DFT results

formula	system	method	remark	Hf 4f7/2 core ionization energy (relative to the vacuum level of the surface with no adsorbate, calibrated using one experimental peak) [eV]
bare, unpassivated (-111) surface of the monoclinic polymorph of HfO2	surface Hf atom (bonded to 6 O, and to C of the adsorbate; 1.3 Å below the adsorbate-free surface's top heavy atom) beside intact adsorbed hexafluorobutadiene, coverage 0.76 per nm²	PBEsol ΔSCF on r2SCAN+rVV10 geometries	its lab check passed, but had no case like this; its calibration, in a metal, may not carry over; at best metastable, as a reacted form is lower; less sure for a transition metal in a compound	20.92